First-principles data

Task: estimate the RPBE result for a lone aluminum adatom at a B step on Al(111) whose edge has titanium in every second site (remark: the same calculation in r2SCAN+rVV10 missed its lab check on barriers; the slab's magnetism may be an artefact; the added element's arrangement is assumed).
Answer: hopping barrier along the step's foot 0.344 eV, barrier for descending the step by a hop, from its upper edge 0.320 eV and barrier for descending the step by exchange, from its upper edge 0.001 eV

Task: estimate the r2SCAN+rVV10 result for a single Pt adatom at a B step (with a triangular microfacet) of Ru(0001) (remark: this method missed its lab check on barriers; the slab's magnetism may be an artefact).
Answer: hopping barrier along the step's foot 0.702 eV